Calculated properties

Crystal; Space group; Case; Functional; Result
Hf3Zr2SSe9; P3m1; Sb substituting for Se (site 1 of 9), 1 in 36; rVV10; energy of substitution 2.3 eV
Al₁₂Re; Im3̄; In_{Al} defect, 8.33% In; LDA; density of states within about 0.4 eV of the Fermi energy 0.252 states/eV per atom
Zn₄BeS₃Te₂; R3m; Ag_{Zn} defect (site 3 of 4), 6.25% Ag; HSE06; theoretical energy gap between occupied and unoccupied states 0.000 eV
Sr2ZnO3; C2/c; (001) surface, 17.7 Å film; r2SCAN+D3(BJ)-ATM; ionization potential 4.6 eV